{"formula": "Al4In2AgLi5Se12", "sg": "I-4", "xc": "DFT-HSE06", "Γ-point frequency of the computational cell's topmost phonon branch [1/cm]": 388.0, "mixing energy relative to Ag3InAl2Se6 and Li3InAl2Se6 in the I-4 structure [meV per atom]": 0.450}
{"formula": "ordered GaSb0.375As0.625", "sg": "I-4m2", "xc": "DFT-PBEsol", "Γ-point frequency of the computational cell's topmost phonon branch [1/cm]": 245.1, "mixing energy relative to GaAs and GaSb in the F-43m structure [meV per atom]": 31.35}
{"formula": "LaScO3 (lanthanum scandium oxide)", "sg": "P-6m2", "xc": "DFT-r2SCAN", "Γ-point frequency of the computational cell's topmost phonon branch [1/cm]": 656.0}
{"formula": "Rb3I2ClF6", "sg": "C2/m", "xc": "DFT-PBEsol", "Γ-point frequency of the computational cell's topmost phonon branch [1/cm]": 448.3, "mixing energy relative to RbClF2 and RbIF2 in the R-3m structure [meV per atom]": 3.374}
{"formula": "InAl3P2Sb2", "sg": "Cm", "xc": "DFT-HSE06", "Γ-point frequency of the computational cell's topmost phonon branch [1/cm]": 394.7}
{"formula": "SnAg2BeTe2Se2", "sg": "C2", "xc": "DFT-HSE06", "Γ-point frequency of the computational cell's topmost phonon branch [1/cm]": 470.3, "mixing energy relative to BeAg2SnSe4 and BeAg2SnTe4 in the I-4 structure [meV per atom]": 12.44}
{"formula": "FeMnGdSi2", "sg": "I-4m2", "xc": "SevenNet-l3i5 (machine-learned potential)", "Γ-point frequency of the computational cell's topmost phonon branch [1/cm]": 367.8}
{"formula": "Mg4TeO3", "sg": "P63mc", "xc": "DFT-PBEsol", "Γ-point frequency of the computational cell's topmost phonon branch [1/cm]": 519.1}
{"formula": "ordered Cs0.5Rb1.5NaP", "sg": "P3m1", "xc": "DFT-HSE06", "Γ-point frequency of the computational cell's topmost phonon branch [1/cm]": 173.5}
{"formula": "Sc3LuLa4O12", "sg": "P-1", "xc": "DFT-r2SCAN", "Γ-point frequency of the computational cell's topmost phonon branch [1/cm]": 664.0, "mixing energy relative to LaLuO3 and LaScO3 in the Pnma structure [meV per atom]": 6.168}
{"formula": "GaSe (gallium(II) selenide)", "sg": "C2/m", "xc": "HSE06+D3(BJ)", "Γ-point frequency of the computational cell's topmost phonon branch [1/cm]": 319.3}
{"formula": "LaSc2In2Ga", "sg": "I4/mmm", "xc": "PET-OMat-S (machine-learned potential)", "Γ-point frequency of the computational cell's topmost phonon branch [1/cm]": 217.5, "mixing energy relative to LaSc2In3 and LaSc2Ga3 in the P4/mmm structure [meV per atom]": 19.79}
{"formula": "Cu3Au2Sn", "sg": "C2/m", "xc": "PET-OMAD-S (machine-learned potential)", "remark": "doubtful: the cells may differ in a second way, such as a distortion that only some of them made, so their differences needn't come from the stated change", "Γ-point frequency of the computational cell's topmost phonon branch [1/cm]": 185.7}
{"formula": "Rh2PtIr", "sg": "P2/m", "xc": "MACE-MPA-0 (machine-learned potential)", "Γ-point frequency of the computational cell's topmost phonon branch [1/cm]": 215.9, "mixing energy relative to IrRh and PtRh in the R-3m structure [meV per atom]": 24.96}
{"formula": "NiZrHfS4", "sg": "Cm", "xc": "DFT-HSE06", "Γ-point frequency of the computational cell's topmost phonon branch [1/cm]": 375.1, "mixing energy relative to Zr2NiS4 and Hf2NiS4 in the Cm structure [meV per atom]": 1.733}
{"formula": "ordered Sr0.5Ca0.5O", "sg": "P-4m2", "xc": "DFT-PBEsol", "Γ-point frequency of the computational cell's topmost phonon branch [1/cm]": 436.3, "mixing energy relative to CaO and SrO in the F-43m structure [meV per atom]": 12.77}
{"formula": "BiAlO3", "sg": "Cm", "xc": "DFT-r2SCAN", "Γ-point frequency of the computational cell's topmost phonon branch [1/cm]": 763.3}
{"formula": "SnZrBa2O6", "sg": "R-3", "xc": "DFT-r2SCAN", "Γ-point frequency of the computational cell's topmost phonon branch [1/cm]": 776.2}
{"formula": "ordered Mo0.5W0.5SSe", "sg": "Cm", "xc": "rVV10", "Γ-point frequency of the computational cell's topmost phonon branch [1/cm]": 404.7, "mixing energy relative to MoSSe and WSSe in the Cm structure [meV per atom]": -2.479}
{"formula": "ZnCa2H3O3F3", "sg": "Cm", "xc": "DFT-PBEsol", "Γ-point frequency of the computational cell's topmost phonon branch [1/cm]": 3281}
{"formula": "Ga3BN4", "sg": "P-43m", "xc": "PET-OMAD-S (machine-learned potential)", "Γ-point frequency of the computational cell's topmost phonon branch [1/cm]": 725.1, "mixing energy relative to GaN and BN in the F-43m structure [meV per atom]": 192.6}
{"formula": "WSr2O5", "sg": "C2/c", "case": "+1.2% biaxial strain in the (001) plane", "xc": "DFT-HSE06", "Γ-point frequency of the computational cell's topmost phonon branch [1/cm]": 939.9, "E_strain [meV per atom]": 1.524, "avg. in-plane stress (+ = tension) [GPa]": 1.477}
{"formula": "PtCu2Fe", "sg": "P4/mmm", "xc": "MACE-MPA-0 (machine-learned potential)", "Γ-point frequency of the computational cell's topmost phonon branch [1/cm]": 240.8}
{"formula": "ordered CaMg0.5Cd0.5O2", "sg": "Cmmm", "xc": "r2SCAN+D3(BJ)-ATM", "Γ-point frequency of the computational cell's topmost phonon branch [1/cm]": 542.2, "mixing energy relative to Mg3CdO4 and Ca3CdO4 in the Cmmm structure [meV per atom]": 47.34}
{"formula": "ordered Ga0.2In0.8As", "sg": "Cm", "xc": "DFT-r2SCAN", "Γ-point frequency of the computational cell's topmost phonon branch [1/cm]": 244.2}
{"formula": "Li2KAs", "sg": "Pmmn", "xc": "PBEsol+D3(BJ)", "Γ-point frequency of the computational cell's topmost phonon branch [1/cm]": 462.8}
{"formula": "ordered GaAs0.5P0.25Sb0.25", "sg": "I-4", "xc": "BEEF-vdW", "Γ-point frequency of the computational cell's topmost phonon branch [1/cm]": 316.8, "mixing energy relative to Ga4P3Sb and Ga4As3Sb in the I-42m structure [meV per atom]": 5.390}
{"formula": "InAlSeS", "sg": "P3m1", "xc": "rVV10", "Γ-point frequency of the computational cell's topmost phonon branch [1/cm]": 366.9}
{"formula": "PdRb2SeS", "sg": "C2/m", "xc": "DFT-r2SCAN", "Γ-point frequency of the computational cell's topmost phonon branch [1/cm]": 289.1, "mixing energy relative to Rb2PdS2 and Rb2PdSe2 in the Immm structure [meV per atom]": 5.943}
{"formula": "AgBaO2", "sg": "C2/m", "case": "on the lattice of SrAgO2", "xc": "DFT-PBEsol", "Γ-point frequency of the computational cell's topmost phonon branch [1/cm]": 617.8}
{"formula": "Pd4PtTa", "sg": "P2/m", "xc": "MACE-MPA-0 (machine-learned potential)", "Γ-point frequency of the computational cell's topmost phonon branch [1/cm]": 208.6}
{"formula": "ordered Mo0.75W0.25S3", "sg": "P4", "xc": "HSE06+D3", "Γ-point frequency of the computational cell's topmost phonon branch [1/cm]": 591.8}